Calculated properties

When an F atom (in FS; bonded to S) of reacted SF6 (split into FS (on W) and 5 × F (on W)) on pristine W(110) (adsorbed at an areal density of 0.88/nm²) is calculated with r2SCAN ΔSCF on r2SCAN+rVV10 geometries (remark: its lab check passed, but had no case like this; other products may be lower), the F 1s core-level binding energy relative to E_F (calibrated against one experimental peak) is 682.83 eV.

When an N atom (in C7H18NSi, which has no bond to the surface; bonded to H, 2 C and Si; donating an H bond to O) of reacted trimethyl(pyrrolidino)silane (turned into C7H18NSi (with H from the slab, with no bond to the surface)) on a-SiO2 functionalized with OH at 4.1 groups/nm² (adsorbed at an areal density of 0.69/nm²) is calculated with PBEsol ΔSCF on r2SCAN+rVV10 geometries (remark: its lab check passed, but had no case like this; one small patch, and a learned potential made the glass; the surface is metastable, as it has a lower form; other products may be lower), the N 1s XPS binding energy referred to the vacuum level of the surface before adsorption and calibrated to a single measured peak is 405.82 eV.

We ran r2SCAN-D4/SMD//B3LYP-D4 on the aqueous cleavage of the Si-O bond of SiF2-O in the ring SiF2O(SiH2O) (a cluster model of strained SiO2) by acid hydrolysis with H3O⁺ (3 further explicit waters, etchant at 1 mol/L, associative path) (remark: this method missed its lab check; in ωB97M-V/SMD it lies below a neighboring minimum, so is no barrier from that side; probably too high, as the hydronium must stay beside the bond) and found that its G(TS2) − ΣG(isolated reactants) for Si–O bond breaking with 2 H transfers at 25 °C is -12.7 kJ/mol.

We ran PBE0-D3(BJ)/SMD//B3LYP-D4 on the aqueous cleavage of the Si-O bond of Si(OH)2F-OSi(OH)3 (a cluster model of SiO2) by NH3 (3 further explicit waters, etchant at 1 mol/L, associative path) (remark: this method missed its lab check) and found that its effective activation Gibbs energy at 25 °C (maximum rise above the lowest preceding minimum, reactants included) is 90.9 kJ/mol and its base-10 logarithm of the per-bond Eyring rate in s⁻¹ at 25 °C and an etchant concentration of 1 mol L⁻¹ is -3.1.

We ran r²SCAN on an In atom (bonded to 5 O and 1 H; to 6 O without the defect; 2.15 Å from the defect) at an O vacancy holding two H (charge +2; as one H on metal and a hydroxyl; the missing O was bonded to 3 In and 1 Zn; nearest metals Zn at 1.9 Å, In at 2.2 Å, In at 2.2 Å, In at 2.7 Å and Zn at 3.3 Å) in amorphous InZnO_x (In/Zn = 1/1) (remark: such values missed their lab check, which had only other elements; a learned potential made the glass; the structure isn't a minimum in HSE06) and found that its ¹¹⁵In quadrupole coupling C_Q (eQV_zz/h) is -137 MHz and its EFG asymmetry parameter η is 0.89.

When the reaction Ru(OH)* + H* → Ru* + H2O* on Ru(0001) is calculated with optB88-vdW//rev-vdW-DF2 (remark: this method puts whole depositions too far uphill), the reaction energy with each species adsorbed separately is 0.82 eV.

When the Al + F⁺ dissociation channel of gas-phase AlF⁺ is calculated with ωB97M-V//ωB97X-D3(BJ) (remark: not checked against measurements), the ΔE of dissociation at 0 K is 14.69 eV.

We ran ωB97M-V//ωB97X-D3(BJ) on gaseous BHMe (name: hydrido(methyl)boron) and found that its weight of B-centered 2p orbitals in the vertical-ionization hole orbital is 65 %, its weight of B-centered 2s orbitals in the vertical-ionization hole orbital is 14 %, its weight of H-centered 1s orbitals in the vertical-ionization hole orbital is 10 %, its proportion of the orbital losing an electron on vertical ionization that is not described by the free atoms' occupied shells is 7 % and its rms radius of the hole orbital for vertical ionization is 1.4 Å.

When a free-standing 1.17 nm thick (001) film of MoSi2 [I4/mmm] (9 atomic layers, both faces Si-terminated and cut 1.29 Å above the next Mo layer, with 9.7 O atoms/nm² adsorbed in an ordered layer on the top face, 300 K, current along [010]) is calculated with PBEsol on rescaled r2SCAN geometries (remark: not checked against measurements; partly reconstructed from the ideal cut), the G_ball/W (ΔE_F = -0.2 eV) is 4.90 G₀/nm, the G_ball/W (ΔE_F = -0.1 eV) is 3.47 G₀/nm, the G_ball/W (ΔE_F = +0.1 eV) is 5.14 G₀/nm and the G_ball/W (ΔE_F = +0.2 eV) is 6.15 G₀/nm.

We ran ωB97M-V/SMD//B3LYP-D4 on Si-O bond scission in Si(CH3)(OH)2-OSiH3 (low-k SiCOH cluster model) by aqueous HF2⁻ in the presence of NH4⁺ (with 3 extra water molecules treated explicitly, 1 mol L⁻¹ preassembled etchant, via an associative pathway) (remark: this method missed its lab check) and found that its effective activation Gibbs energy at 25 °C (maximum rise above the lowest preceding minimum, reactants included) is 73.3 kJ/mol and its log10(k_Eyring/s⁻¹) per bond at 25 °C with 1 mol/L pre-associated etchant is 0.0.

When SiGe (F-43m) with Al on 3.7% of the Si sites (8.7×10²⁰ cm⁻³) (ordered alloy, periodic array of neutral dopants, at the undoped r2SCAN lattice, no spin-orbit coupling) is calculated with r²SCAN (remark: not checked against measurements), the Fermi level position below the valence band maximum of the undoped host at the same hole concentration with a jellium background is 0.328 eV.

We ran r2SCAN molecular dynamics on one impact of a neutral 25 eV Xe atom on single layer of MoS2 (incident along the normal, on a line that passes 1.44 Å from S at the top and 1.89 Å from S at the top, slab at 0 K) (remark: not checked against measurements; one trajectory, not a mean) and found that its final kinetic energy of the scattered Xe atom is 7.40 eV, its E_f/E_i of the scattered Xe is 29.6 %, its off-normal exit angle of the reflected Xe projectile is 9 degrees and its angle between the incident and final velocities of the scattered Xe is 171 degrees.

When a Si atom (in C3H9Si; bonded to 3 C, and to N of the surface) of reacted SiMe3Cl (split into C3H9Si (on N) and Cl (on Hf)) on aminated (001)-oriented monoclinic HfO2 with surface densities of 3.8 nm⁻² for bridging NH2 and 3.8 nm⁻² for bridging OH (adsorbed at an areal density of 0.95/nm²) is calculated with PBEsol ΔSCF on r2SCAN+rVV10 geometries (remark: not checked against measurements; the surface is metastable, as it has a lower form; other products may be lower), the Si 2p3/2 binding energy shift relative to Si bonded to 3 C and one Cl in gas-phase SiMe3Cl is -1.45 eV.

When formation of the OH⁺ fragment ion via e⁻ + Ta(OH) → Ta + OH⁺ + 2e⁻ in the gas phase is calculated with ωB97M-V//ωB97X-D3(BJ) (remark: not checked against measurements; includes a large, rough spin-orbit shift; an atom's spin-orbit lowering may be too small), the thermochemical threshold at 0 K is 17.65 eV.

When the reaction CoBr2* → Co vacancy + CoBr2(g) at a top Co atom (originally bonded to 5 Cl) on CoCl2(10-14) (1.49 nm² cell) is calculated with r2SCAN+rVV10 (remark: not checked against measurements), the energy change on desorption of the etch product is 2.83 eV.

We ran PBE0-D3(BJ)/SMD//B3LYP-D4 with no outer waters and a literature proton hydration energy on the aqueous equilibrium [Ce(NH3)(H2O)8]³⁺ ⇌ [Ce(NH3)(OH)(H2O)6]²⁺ + H2O + H⁺ (remark: the same calculation in ωB97M-V/SMD missed its lab check; the method's mean absolute error on like measurements is 4.1 log units) and found that its negative base-10 logarithm of the acid dissociation constant at 25 °C is 8.1.

We ran HSE06 on r2SCAN geometries on a Ga atom (bonded to 6 O; to 5 O without the defect; 2.50 Å from the defect) at interstitial H (charge +1; as a hydroxyl; nearest metals Ga at 2.5 Å, In at 2.5 Å, In at 2.6 Å, Ga at 2.7 Å and In at 2.8 Å) in non-crystalline In–Ga–Zn oxide with [In]:[Ga]:[Zn] = 4:2:3 (remark: such values missed their lab check; a learned potential made the glass) and found that its nuclear quadrupole coupling constant C_Q of ⁷¹Ga is 13.2 MHz.

We ran r²SCAN on Si-doped polar orthorhombic Hf0.5Zr0.5O2 (Pca2₁) with Si on 6.25% of cation sites (ε = -3% (biaxial), (001) film, Hf15Zr15Si2O64 SQS supercell, uniform P reversal, oxygen moving across the cation planes via a Pbcm structure) (remark: not checked against measurements) and found that its energy barrier to polarisation reversal, ΔE_b is 147.6 meV per formula unit, its reaction energy of polarization switching, E_final − E_initial, without dopant rearrangement is 12.8 meV per formula unit and its c-axis spontaneous polarization, half the polarization change on switching is 74.7 μC/cm2.

We ran r²SCAN on an O atom (neighbours Zn at 1.89 Å (which has 4 O), In at 2.04 Å (5 O), In at 2.17 Å (5 O); 2.78 Å from the defect) at an O vacancy (charge +1; the missing O was bonded to 3 In and 2 Zn; nearest metals Zn at 1.8 Å, In at 2.2 Å, In at 2.4 Å, Zn at 2.5 Å and In at 2.7 Å) in amorphous InZnO_x (In/Zn = 1/2) (remark: a learned potential made the glass; it may ionize in a larger cell; this form is never the stable one in HSE06) and found that its N_s↑ − N_s↓ in the atom's PAW sphere is 0.003 electrons and its l = 1 projected spin population in the atom's PAW augmentation sphere is 0.034 electrons.

When F occupying the oxygen site in underdense a-InGaZnO4 (ρ = 5.24 g cm⁻³) (O site, original bond lengths 1.87 Å (Ga), 2.11 Å (In), 2.15 Å (In)) is calculated with HSE (remark: a learned potential made the glass; not checked against measurements; one site in one model), the energy change on filling the oxygen vacancy from ½F2 (charge 0 before and +1 after, Fermi level at the conduction band edge, negative if favourable) is -3.74 eV and the energy change on filling the oxygen vacancy from ½F2 (charge +2 before and +1 after, Fermi level at the conduction band edge, negative if favourable) is -4.41 eV.

We ran LAK on r2SCAN geometries on the monoclinic β polymorph of Ga2O3 (C2/m) with Ga-site In doping (site fraction 8.33%, dopant density 3.2×10²¹/cm³) (periodically repeated neutral dopants, site with 6 O neighbors, r2SCAN lattice constants of the pristine host, no SOC) (remark: not checked against measurements) and found that its no. of free carriers per dopant (host conduction or valence band) is 0.00.

We ran HSE06 at r2SCAN's lattice on F replacing N complexed with B replacing Ga in wurtzite GaN [P6_3mc, No. 186] (q = 0, C3v) and found that its d(F–B) at the defect is 1.429 Å.

When the gas-phase reaction ZrCp2Me2 + HF → ZrCpMe2F + CpH is calculated with CCSD(T)//PBE0-D3(BJ) (remark: not checked against measurements), the molar enthalpy of reaction, Δ_rH_m, at 298 K is 1.9 kJ/mol.

We ran r2SCAN+rVV10 on the antipolar Pbca phase of ZrO2 with Ca substituted on 3.12% of the cation sites and 1.56% of the O sites vacant for charge compensation (ε_xx = ε_yy = 0% referred to the polar phase's (001) plane, this phase's own lowest-energy orientation, one SQS realization, Zr31CaO63) and found that its Bader charge of Ca (average) is 1.58 e, its Bader charge of Zr (average) is 2.69 e and its Bader charge of O (average) is -1.35 e.